First-principles data

Ba1 S4 Sr3 [P4/mmm] by evGW0@r²SCAN → calculated lowest direct bandgap 4.054 eV
Hf3SnO8 [P-43m] by HSE → calculated lowest direct bandgap 5.803 eV